Computed values

[r2SCAN] intermetallic Mg2Co2Al (space group Immm): elastic constant (C11) = 138 GPa, elastic constant (C12) = 71.5 GPa, elastic constant (C13) = 46.2 GPa, elastic constant (C22) = 183 GPa, elastic constant (C23) = 58.8 GPa, elastic constant (C33) = 110 GPa